Q: What does HSE06 give for Au on C's site in C (space group Fd-3m) (charge +2, spin 1/2, about C3v symmetry, nucleus: C with 3 C at 1.48 to 1.51 Å and 1 Au at 1.90 Å, 3.16 Å from the atom with the most spin, mean of 3 alike)?
A: The isotropic ¹³C hyperfine coupling a is 3.39 MHz, the axial ¹³C hyperfine coupling b (A∥ = a + 2b) is 5.22 MHz, the net spin on the atom (in its Voronoi cell) is 0.041 electrons, the net s spin on the atom (in its PAW sphere) is 0.001 electrons and the net p spin on the atom (in its PAW sphere) is 0.023 electrons.

Q: What does PBEsol on HSE06 geometries give for a Pd-for-Si substitution (PdSi) in 4H-SiC (4H polytype, charge 0, spin 1, on the hexagonal site of Si, about Cs symmetry, nucleus: C with 3 Si at 1.85 Å and 1 Pd at 2.08 Å, 2.08 Å from the atom with the most spin) (remark: the ground state is unsure)?
A: The isotropic ¹³C hyperfine coupling a is 15.3 MHz, the axial ¹³C hyperfine coupling b (A∥ = a + 2b) is 12.4 MHz and the net spin on the atom (in its Voronoi cell) is 0.294 electrons.